Sb<sub>3</sub>PTe<sub>6</sub> (P2<sub>1</sub>/m); HSE06+D3; net magnetization: 0.00 Bohr magnetons per atom
TiFePd<sub>6</sub> (P4/mmm); r2SCAN; net magnetization: 0.58 Bohr magnetons per atom
PdAsSe (P2<sub>1</sub>3); revTPSS; net magnetization: 0.00 Bohr magnetons per atom
epsilon-AuSn<sub>2</sub>; r2SCAN; net magnetization: 0.00 Bohr magnetons per atom
CdAlON (Pca21); r2SCAN; net magnetization: 0.00 Bohr magnetons per atom
Ni3(BO3)2 (Pnnm); r2SCAN; net magnetization: 0.00 Bohr magnetons per atom
Ag<sub>2</sub>ZnSiSe<sub>4</sub> (Pc); r²SCAN+rVV10; net magnetization: 0.00 Bohr magnetons per atom
In<sub>7</sub>Ga<sub>24</sub>TiN<sub>32</sub> (P-43m); r²SCANh; net magnetization: 0.00 Bohr magnetons per atom
ScIn<sub>7</sub>Ga<sub>24</sub>O<sub>48</sub> (Cm); B3LYP; net magnetization: 0.00 Bohr magnetons per atom
MgPtAl<sub>2</sub> (Cmcm); r2SCAN; net magnetization: 0.00 Bohr magnetons per atom
La<sub>10</sub>Bi<sub>8</sub>O<sub>27</sub> (P1); r2SCAN; net magnetization: 0.00 Bohr magnetons per atom
Sc<sub>3</sub>PbC (Pm-3m); r2SCAN; net magnetization: 0.00 Bohr magnetons per atom